First-principles data

ZnSrSi3 (I4mm, #107) / PET-OMAD-S (machine-learned potential) / formation energy: -0.2 eV/atom
AlNi4Sb (F-43m) / HSE06 hybrid DFT (remark: doubtful: it includes the strain energy of another functional's geometry) / formation energy: -0.1 eV/atom
Hg4SSe2Te (Pmm2, #25) / DFT (PBEsol) / formation energy: -0.2 eV/atom
InTi2N MAX phase / rev-vdW-DF2 / formation energy: -1.2 eV/atom
Hf2TeSe5 (Pm, #6) / BEEF-vdW / formation energy: -0.9 eV/atom
KSeS7 (Cm) / r2SCAN+D3(BJ) / formation energy: -0.2 eV/atom
silver antimony telluride (Pnma, #62) / DFT (PBEsol) / formation energy: 0.0 eV/atom; vs expt.: AgSbTe2 (Fm-3m): formation enthalpy = -44.5 kJ/mol (298 K, EMF)
iron(II) sulfide (P63/mmc, #194) / r2SCAN meta-GGA / formation energy: -0.1 eV/atom; vs expt.: FeS (α, P-62c): formation enthalpy = -23.9 kcal/mol (298 K)